Calculated properties

formula & space group & functional & remark & orientationally averaged effective hole mass (harmonic average) [m_0] \\
\hline
triclinic Sr2Se3 & P-1, No. 2 & MGGAC & doubtful & 0.888 \\